Computed values

8H-zinc sulfide (-1.5% (10-10) biaxial strain, out-of-plane dimension fixed) was studied in DFT-PBE, where its m_e* equals 0.18 m_e. Experimentally, unstrained ZnS (phase not stated) has an electron mass of 0.28 m_e (300 K).